| Crystal | Symmetry | System | Theory | Density of electronic states g(E) within roughly 0.4 eV on either side of the Fermi level [states/eV per atom] |
|---|---|---|---|---|
| Ta2BP | P63/mmc, hexagonal | neutral P_i center, 32-atom supercell | HSE06 | 0.241 |